Mg5STe4 in I-4m2; PBEsol; hole effective mass (harmonic mean over directions) 0.456 m_e; arithmetic mean of the Voigt and Reuss shear moduli 12.21 GPa; E_Hill 33.21 GPa; single-crystal elastic constant C11 61.68 GPa; single-crystal elastic constant C12 26.53 GPa
In2Ga2SbAs3 in P3m1; PBEsol; single-crystal elastic constant C33 120.1 GPa; single-crystal elastic constant C44 24.06 GPa; νH 0.280; Vickers hardness (empirical model) 4.410 GPa; longitudinal sound speed in the polycrystalline material 4.158 km/s; transverse sound velocity vt of the polycrystalline aggregate 2.299 km/s
PtRh in P4/mmm; r2SCAN; intrinsic resistivity at 300 K 7.3 μΩ·cm
NbPt2 in Immm, +1.6% biaxial strain in the (001) plane, other dimensions held; SOGGA11; lowest zone-center optical phonon frequency (negative if imaginary) 92.61 cm-1
Mg2Hg5S7 in R3m, +1.5% shear strain between [0001] and [1-100]; PBEsol; energy relative to the unstrained structure 0.242 meV/atom; shear stress 0.211 GPa
MgAg2SnSe4 in P-42m, -1.5% uniaxial strain along [001]; HSE06; atomic volume 27.5 Å3/atom
Pb3Bi2Se6 in R-3m; rVV10; single-crystal elastic constant C13 30.60 GPa; single-crystal elastic constant C33 56.02 GPa; single-crystal elastic constant C44 32.06 GPa; νH 0.263
KH4WNS4 in I-4; rev-vdW-DF2; lowest zone-center optical phonon frequency (negative if imaginary) 51.26 cm-1
LaBr2I in Cmcm; GW (G₀W₀@HSE06); calculated energy gap 4.11 eV
TaRuIrCo in Pmmm; SevenNet-l3i5 (machine-learned potential); ΔEf -0.40 eV/atom
Mo2PtRh in I4/mmm; PBEsol; ΔEf -0.28 eV/atom
Ca2AuN in R3m; PET-MAD-S 1.6 (machine-learned potential); arithmetic mean of the Voigt and Reuss shear moduli 31.63 GPa; E_Hill 81.03 GPa; single-crystal elastic constant C11 102.8 GPa; single-crystal elastic constant C12 38.33 GPa; single-crystal elastic constant C13 40.34 GPa; single-crystal elastic constant C33 112.0 GPa
Ruddlesden-Popper Ba2SnO4 in I4/mmm, +1% uniaxial strain along [001], other dimensions held; HSE06; mean distance to the closest neighbouring atom 2.245 Å; shortest bond length from O to its first coordination sphere 2.070 Å; longest O bond length in the first coordination shell 2.077 Å
Rb4I3BrF4 in Amm2; HSE06; density 3.976 g cm⁻³; mean distance to the closest neighbouring atom 2.632 Å; length of lattice vector a 5.922 Å; lattice constant b 5.912 Å; cell length c 20.96 Å; average distance from Br to its 2 nearest neighbors 2.738 Å
Fe6ZnSi in P4/mmm; PBEsol+SOC; density of states within about 0.2 eV of the Fermi energy 0.828 states/eV per atom; max. atomic spin moment ms 2.413 μB; largest orbital moment magnitude on any atom 0.063 μB
IBrCl2 in Cm; r2SCAN+D3(BJ) (remark: doubtful: the cell and its end members may not have kept one structure); energy of mixing ΔE_mix (reference states: ICl and BrCl, both in space group Cm) 6.198 meV/atom